When CrB-type scandium monosilicide (at 8 GPa) is calculated with SCAN, the DOS within ~0.2 eV of E_F is 0.462 states/eV per atom and the average band velocity magnitude at E_F is 4.768 10⁵ m/s.

When rhombohedral K2MnGeF6 (R-3) (moments aligned in the same direction) is calculated with HSE06, the maximum spin magnetic moment on a single atom is 4.625 μ_B.

When hexagonal Hf4ScGaN2 (P-6m2) (+2% uniaxial deformation along [1-100]) is calculated with PET-MAD-S 1.6 (machine-learned potential), the V/N is 16.9 Å³/atom.

When orthorhombic ordered GeSe0.5Te0.5 (Pmn2_1) ((010)-plane biaxial strain: +1.2%) is calculated with GW (G0W0 from HSE06), the computed E_g^dir is 1.130 eV.

We ran PBEsol+DMFT on tetragonal MnAgGa2 (P4/mmm) and found that its largest persistent d-electron local moment in the paramagnet is 2.411 μ_B and its largest unscreened (instantaneous) d-shell local moment is 2.879 μ_B.

We ran r²SCAN+D3(BJ) on cubic MgBr2 (magnesium bromide) (Fm-3m) and found that its computed E_g^dir is 3.119 eV. In experiments on MgBr2 (P-3m1), the band gap is 8.2 eV.

When orthorhombic Ti2Au2Al3Ga (Fmmm) is calculated with PBEsol, the V/N is 15.5 Å³/atom.

We ran PBEsol on trigonal Mg2SiO4 (magnesium orthosilicate) (P-3m1) and found that its strong-absorption onset (α = 10 μm⁻¹) is 5.909 eV, its reflectance at 589 nm is 7.277 %, its RI at 589 nm is 1.739, its extinction coefficient k at 589 nm is 0.000, its RI at 193 nm is 2.002 and its extinction coefficient k at 193 nm is 0.196. In the lab, Mg2SiO4 (olivine) shows a refractive index of 1.651 (at 589 nm, mean index).